GeSi3 (C2, monoclinic), neutral interstitial F, calculated in a cell of 24 atoms; LDA (remark: doubtful); total spin moment per cell: 0.001 μ_B; maximum site-projected spin moment: 0.000 μ_B